HSE gives C substituting for O adjacent to an O vacancy in HfZrO4 (HZO) (Pc) (polar orthorhombic phase, Hf and Zr in alternate (001) planes, charge -1, spin 1/2, on the O site with 1 Hf and 2 Zr at a mean 2.11 Å and the O site with 2 Hf and 2 Zr at a mean 2.19 Å, about C1 symmetry, nucleus: Hf with 6 O at 2.09 to 2.29 Å and 1 C at 2.15 Å, 6.14 Å from the atom with the most spin) (remark: this charge is never the stable one; the isotropic part lacks core polarization) a ¹⁷⁷Hf Fermi contact hyperfine interaction of 40.7 MHz and a ¹⁷⁷Hf dipolar HFC A_dip (A∥ = A_iso + 2A_dip) of 1.44 MHz.